{"formula": "NiWF6", "sg": "R-3", "xc": "r2SCAN+rVV10", "volume [Å³/atom]": 12.2}